Calculated properties

ordered Sn0.5Ge0.5 [F-43m, cubic] was studied in GFN1-xTB (tight binding), where its average volume per atom equals 28.3 A^3/atom.
Within LAK, Pb2SnS3 [Immm, orthorhombic] ((001) biaxial strain, ε = +1.5%) is found to have an average volume per atom of 28.0 A^3/atom.